GeS (space group P63mc)
functional: rev-vdW-DF2
calculated band gap: 0.86 eV
expt.: GeS (orthorhombic): band gap 1.6 eV (indirect)